Task: estimate the PET-MAD-S 1.6 (machine-learned potential) result for a two-dimensional (2D) nanosheet of S1 Se3 Sn4 Te4 (in-plane ε$_{xx}$ = ε$_{yy}$ = -1%).
Answer: energy difference ΔE with respect to the unstrained lattice 1.946 meV atom⁻¹ and mean in-plane stress (σ$_{xx}$ + σ$_{yy}$)/2 (negative in compression) -0.705 N/m

Task: estimate the GFN1-xTB (tight binding) result for Al1 As3 Ga2 In1 Sb1 (space group Pmm2, orthorhombic) (under biaxial strain of -3% in the (010) plane).
Answer: volume 23.8 Å³/atom

Task: estimate the MACE-MPA-0 (machine-learned potential) result for Nb2AsP (space group Imm2) (-1% uniaxial strain along [100]).
Answer: energy difference ΔE with respect to the unstrained lattice 1.364 meV atom⁻¹ and longitudinal stress in uniaxial tension (+) or compression (−) -2.668 GPa

Q: What does MACE-MPA-0 (machine-learned potential) give for BPO$_{4}$ (boron phosphate) (space group I222, orthorhombic) (remark: doubtful: it includes the strain energy of another functional's geometry)?
A: The E$_{f}$ is -2.15 eV per atom.

Task: estimate the MACE-MPA-0 (machine-learned potential) result for Eu2 Mg1 O3 (space group Immm, orthorhombic) (under biaxial strain of -0.8% in the (010) plane).
Answer: energy difference ΔE with respect to the unstrained lattice 1.285 meV atom⁻¹ and average in-plane stress (σ$_{xx}$ + σ$_{yy}$)/2 (tensile > 0) -1.845 GPa

Q: What does DFT-LDA give for Si2GeO6 (space group C2)?
A: The calculated smallest valence-to-conduction band gap at the same k-point is 4.603 eV.

Task: estimate the B3LYP result for NaScF$_{4}$ (sodium scandium tetrafluoride) (space group R$\bar{3}$m, rhombohedral).
Answer: calculated smallest valence-to-conduction band gap at the same k-point 8.905 eV

Q: What does DFT (PBE) give for Al2 Bi1 La1 O6 (space group I$\bar{4}$2m, tetragonal) (under biaxial strain of -1.5% in the (001) plane)?
A: The out-of-plane strain normal to (001) is 1.354 %.

Q: What does DFT (PBE) give for NaCl-type zinc selenide (remark: doubtful)?
A: The density of states within about 0.2 eV of the Fermi energy is 0.281 states/eV per atom.

Q: What does GFN1-xTB (tight binding) give for WSSe (space group P3m1) (-0.75% uniaxial strain along [11-20]) (remark: doubtful)?
A: The harmonic mean of the directional hole effective masses is 0.867 mₑ.

Task: estimate the r2SCAN meta-GGA result for Pd3Ni (space group C2/c).
Answer: density of states within about 0.2 eV of the Fermi energy 0.829 states/eV per atom, spin polarisation near the Fermi level -59.36 % and maximum spin magnetic moment on a single atom 1.144 μB

Task: estimate the DFT (PBEsol) result for Hf2Ti3N5 (space group C2/m) (-0.8% biaxial strain in the (001) plane).
Answer: maximum first-shell Ti–neighbour separation r$_{max}$ 2.182 angstrom and out-of-plane strain normal to (001) 0.484 %

Q: What does vdW-DF-C09 give for In2 Se1 Te1 (space group R3m, rhombohedral)?
A: The frequency of the lowest Γ-point optical mode (negative values denote imaginary frequencies) is 36.38 cm-1.

Task: estimate the LAK result for As1 F1 Hg2 (space group P$\bar{6}$m2, hexagonal) (under biaxial strain of +0.75% in the (0001) plane).
Answer: calculated bandgap energy 0.00 eV

Q: What does DFT (PBEsol) give for Bi2 Ca1 Mn1 (space group P4/nmm, tetragonal) (under biaxial strain of -1% in the (110) plane)?
A: The calculated bandgap energy is 0.00 eV.
Experimentally, unstrained Bi2 Ca1 Mn1 (P4/nmm) has a band gap of 0 eV (a metal, no gap).

Task: estimate the DFT (PBE) result for cadmium chromium selenide spinel (uniaxial [111] strain of -2%).
Answer: unit-cell parameter a 10.84 angstrom, crystal density 5.557 g/cc, average nearest-neighbor distance 2.561 angstrom, smallest first-neighbour distance of selenium 2.546 angstrom, maximum first-shell Se–neighbour separation r$_{max}$ 2.642 angstrom and mean transverse normal strain 0.590 %
Experimentally, unstrained CdCr2Se4 (spinel, Fd-3m) has a = 10.755 Å and a density of 5.702 g/cm³ (X-ray density).